First-principles data

CaLiMg2N4ScSr (P21/m, No. 11) was studied in DFT-HSE06, where its computed band gap equals 3.25 eV. Within DFT-HSE06, Ag8Be5Ge4Li2S20Si (I-4, No. 82) is found to have a computed band gap of 3.07 eV. Cu2HfP2 (P-3m1, No. 164) was studied in DFT-HSE06, where its computed band gap equals 0.00 eV. Bi3C2Ti4 (Immm, No. 71) was studied in r2SCAN+rVV10, where its computed band gap equals 0.00 eV.